{"formula": "C20H15AuN2Sn", "sg": "C2/c", "xc": "r2SCAN+rVV10", "average Bader charge of N [e]": -1.49, "average Bader charge of H [e]": 0.05, "average Bader charge of Au [e]": 0.34, "average Bader charge of Sn [e]": 1.86, "average Bader charge of C [e]": 0.00}